DFT results

Formula & System & Method & Remark & Result \\
\hline
thermal ALD, film: MoSi₂, starting surface: tetragonal MoSi₂(112), Si-terminated, pulse sequence: MoBr₄, SiH₃N(CH₃)₂ & doses: 10 Pa for 2 s then 100 Pa for 10 s, with 5 s purges & a mean-field microkinetic model on optB88-vdW//rev-vdW-DF2 (worse than guessing on published processes) & this model missed its lab check; growth from the precursor alone may be false; some by-products' volatility is assumed; saturation is unsure, as dense layers rebuild the surface; self-limited growth, off the film's composition & net Mo growth per cycle (200 °C) 0.33 atoms/nm²; net Si growth per cycle (200 °C) 0.21 atoms/nm² \\
Mo(110) surface under thermal ALD of Mo with MoCl₄, O₂ and CH₃OH supplied in turn & doses: 10 Pa for 2 s then 100 Pa for 10 s then 100 Pa for 10 s, with 5 s purges & a mean-field microkinetic model on RPBE//rev-vdW-DF2 (worse than guessing on published processes) & this model missed its lab check; saturation is unsure, as dense layers rebuild the surface; no growth of Mo, with solid Mo4O11 favoured; that may be false, as this functional puts deposition too far uphill & net Mo growth per cycle (100 °C) 0.00 atoms/nm²; net Mo growth per cycle (200 °C) 0.00 atoms/nm²; net Mo growth per cycle (300 °C) 0.00 atoms/nm² \\
thermal-mode ALD of Mo₃Si, step 1 MoCl₄, step 2 SiH₂I₂, on the Si-terminated Mo₃Si(110) growth surface & doses: 10 Pa for 2 s then 100 Pa for 10 s, with 5 s purges & a mean-field microkinetic model on rev-vdW-DF2 (worse than guessing on published processes) & this model missed its lab check; some by-products' volatility is assumed; by-products leave only because the model's crowding weakens their binding; self-limited growth, off the film's composition & net Mo growth per cycle (100 °C) 3.4 atoms/nm²; net Si growth per cycle (100 °C) 6.7 atoms/nm² \\